1T-PtSe2 in P-3m1, Cl substituting for Se, 1 in 18 by DFT (LDA) (remark: doubtful: it includes the strain energy of another functional's geometry) -> substitution energy E_sub 0.23 eV
B1 TiC, point defect Hf_Ti, 1 of 16 replaced by DFT-r2SCAN -> substitution energy E_sub 0.24 eV
CoAgCu2Al6 in No. 156, point defect Pt_Cu (next to 3 Ag and 8 Al), 1 of 6 replaced by MACE-MPA-0 (machine-learned potential) -> substitution energy E_sub -2.18 eV
PbGeSi14 in No. 111, point defect In_Si (site 5 of 5), 1 of 28 replaced by DFT-PBEsol (remark: doubtful: it includes the strain energy of another functional's geometry) -> substitution energy E_sub 0.69 eV
ordered PtS0.5Se1.5 in No. 156, point defect Cl_S, 1 of 4 replaced by DFT (LDA) (remark: doubtful: it includes the strain energy of another functional's geometry) -> substitution energy E_sub 0.39 eV
YSc4InN6 in No. 8, point defect Hf_Sc (site 3 of 4), 1 of 8 replaced by revTPSS (remark: doubtful: it includes the strain energy of another functional's geometry) -> substitution energy E_sub -0.18 eV
khatyrkite (Al2Cu), point defect Li_Cu, 1 of 8 replaced by SCAN (remark: doubtful: it includes the strain energy of another functional's geometry) -> substitution energy E_sub 0.94 eV
ScGe2SbTe5 in P3m1, Mg substituting for Sb, 1 in 4 by MACE-MPA-0 (machine-learned potential) (remark: doubtful: it includes the strain energy of another functional's geometry) -> substitution energy E_sub -1.38 eV
Be4NiSi in No. 216, point defect As_Si, 1 of 8 replaced by PET-MAD-S 1.6 (machine-learned potential) -> substitution energy E_sub 1.42 eV
ZrTi2N3 in No. 164, point defect Mo_Ti, 1 of 8 replaced by PET-OMat-S (machine-learned potential) -> substitution energy E_sub 2.84 eV
WMoS3Se in No. 156, point defect Re_Mo, 1 of 4 replaced by rVV10 (remark: doubtful: it includes the strain energy of another functional's geometry) -> substitution energy E_sub 1.82 eV
Sn4As3P in Pm-3m, Te substituting for P, 1 in 4 by MACE-MPA-0 (machine-learned potential) -> substitution energy E_sub -0.55 eV
Hf3ZrSe5Te3 in No. 6, point defect Cl_Se (site 2 of 5), 1 of 10 replaced by PBE+D3(BJ) -> substitution energy E_sub -0.54 eV
TaNb2CN2 in P-6m2, Mo substituting for Nb, 1 in 8 by SevenNet-l3i5 (machine-learned potential) -> substitution energy E_sub 0.90 eV
Cd2HgZn2S5 in No. 160, point defect Ga_Zn (site 2 of 2), 1 of 8 replaced by DFT-PBEsol (remark: doubtful) -> substitution energy E_sub 1.03 eV
4H-SiC in No. 186, point defect B_C (site 1 of 2), 1 of 16 replaced by PET-OMAD-S+D3(BJ) (machine-learned potential) -> substitution energy E_sub 2.08 eV
GeSi5 in No. 8, point defect As_Si (site 1 of 10), 1 of 30 replaced by PET-MAD-S 1.6 (machine-learned potential) -> substitution energy E_sub -0.04 eV
Mg2TiGeO6 in R3, F substituting for O (site 2 of 2), 1 in 24 by SevenNet-0 (machine-learned potential) -> substitution energy E_sub -0.22 eV
AgCuAs2Te2 in No. 31, point defect Br_Te (next to 3 Ag and 1 As), 1 of 8 replaced by DFT-PBEsol (remark: doubtful: it includes the strain energy of another functional's geometry) -> substitution energy E_sub -0.06 eV
MgCd2S3 in No. 186, point defect In_Cd (site 2 of 2), 1 of 12 replaced by PET-OMat-S+D3(BJ) (machine-learned potential) -> substitution energy E_sub 0.68 eV
CoVTe4 in No. 187, point defect Mo_V, 1 of 4 replaced by DFT (LDA) (remark: doubtful: it includes the strain energy of another functional's geometry) -> substitution energy E_sub 0.24 eV
BN in No. 36, point defect Si_N, doped at 1 in 16, biaxially strained by +1% in the (11-20) plane by WC (remark: doubtful: it includes the strain energy of another functional's geometry) -> substitution energy E_sub 11.05 eV
Zr3NbC4 in No. 166, point defect Sn_Nb, 1 of 4 replaced by DFT-PBEsol -> substitution energy E_sub 5.33 eV
ordered WS1.25Te0.75 in No. 8, point defect Ta_W (next to 5 S and 1 Te), 1 of 8 replaced by rev-vdW-DF2 (remark: doubtful: it includes the strain energy of another functional's geometry) -> substitution energy E_sub -1.10 eV